GGA-PBEsol predicts that Na₃AgSb₄Se₇S (Cm, #8) has a crystallographic density Dx of 5.332 g/cm^3, an avg. NN distance rNN of 2.802 Å, a cell parameter a of 14.09 Å, a b-axis lattice constant of 8.101 Å, a length of lattice vector c of 8.216 Å and a β angle of the conventional unit cell of 124.0 °. r²SCAN predicts that PbScAlSnO₆ (R3, #146) has a crystallographic density Dx of 6.805 g/cm^3, an avg. NN distance rNN of 2.027 Å, a cell parameter a of 5.359 Å, a length of lattice vector c of 14.54 Å, a mean separation ⟨d⟩ between aluminum and its 6 closest neighbors of 1.965 Å and a mean separation ⟨d⟩ between scandium and its 6 closest neighbors of 2.151 Å. GGA-PBE gives Sn₂Ge₂TeSe₃ (Cm, #8) a crystallographic density Dx of 5.570 g/cm^3, an avg. NN distance rNN of 2.735 Å, a cell parameter a of 8.642 Å, a b-axis lattice constant of 8.396 Å, a length of lattice vector c of 7.353 Å and a β angle of the conventional unit cell of 123.4 °. LDA predicts that Sc₈Cu₃AgAl₄ (Pm3̄m, #221) has a crystallographic density Dx of 4.471 g/cm^3, an avg. NN distance rNN of 2.822 Å, a cell parameter a of 6.577 Å, a mean separation ⟨d⟩ between copper and its 8 closest neighbors of 2.831 Å and a mean separation ⟨d⟩ between silver and its 8 closest neighbors of 2.901 Å. GGA-PBE predicts that BaSrMnSnO6 (P3m1) has a crystallographic density Dx of 5.393 g/cm^3, an avg. NN distance rNN of 2.114 Å, a cell parameter a of 5.782 Å, a length of lattice vector c of 5.259 Å, a mean separation ⟨d⟩ between barium and its 9 closest neighbors of 2.891 Å and a mean separation ⟨d⟩ between strontium and its 9 closest neighbors of 2.827 Å. LDA predicts that PbSiO3 (Cm) has a crystallographic density Dx of 6.802 g/cm^3, an avg. NN distance rNN of 1.818 Å, a cell parameter a of 14.13 Å, a b-axis lattice constant of 2.810 Å, a length of lattice vector c of 7.052 Å and a β angle of the conventional unit cell of 98.88 °. Experiment gives PbSiO3 (P2/c) a density of 6.49 g/cm³ (crystalline). GGA-PBEsol predicts that HfTiZr₃N₅ (Imm2, #44) has a crystallographic density Dx of 8.405 g/cm^3, an avg. NN distance rNN of 2.212 Å, a cell parameter a of 3.166 Å, a b-axis lattice constant of 4.491 Å, a length of lattice vector c of 15.84 Å and a mean separation ⟨d⟩ between hafnium and its 6 closest neighbors of 2.222 Å. r²SCAN gives ZnCd₃Te₄ (Pm3̄m, #221) a crystallographic density Dx of 6.979 g/cm^3, an avg. NN distance rNN of 3.006 Å, a cell parameter a of 6.011 Å, a mean separation ⟨d⟩ between cadmium and its 6 closest neighbors of 3.006 Å and a mean separation ⟨d⟩ between zinc and its 6 closest neighbors of 3.006 Å. GGA-PBEsol gives CuAu-ordered AlGaN₂ a crystallographic density Dx of 4.744 g/cm^3, an avg. NN distance rNN of 1.908 Å, a mean separation ⟨d⟩ between gallium and its 4 closest neighbors of 1.947 Å and a mean separation ⟨d⟩ between aluminum and its 4 closest neighbors of 1.895 Å. GGA-PBEsol gives Y₂InCu₃O₆ (C2/m, #12) a crystallographic density Dx of 5.465 g/cm^3, an avg. NN distance rNN of 1.919 Å, a cell parameter a of 5.981 Å, a b-axis lattice constant of 10.36 Å, a length of lattice vector c of 6.025 Å and a β angle of the conventional unit cell of 109.4 °. GGA-PBE predicts that Pd4Se3S5 (R3) has a crystallographic density Dx of 6.084 g/cm^3, an avg. NN distance rNN of 2.299 Å, a cell parameter a of 8.618 Å, a length of lattice vector c of 10.48 Å, a mean separation ⟨d⟩ between selenium and its 4 closest neighbors of 2.513 Å and a mean separation ⟨d⟩ between sulfur and its 4 closest neighbors of 2.452 Å. GGA-PBE gives MgZnSiGeO₆ (R3, #146) a crystallographic density Dx of 4.888 g/cm^3, an avg. NN distance rNN of 1.866 Å, a cell parameter a of 4.919 Å, a length of lattice vector c of 13.93 Å, a mean separation ⟨d⟩ between silicon and its 6 closest neighbors of 1.823 Å and a mean separation ⟨d⟩ between germanium and its 6 closest neighbors of 1.921 Å.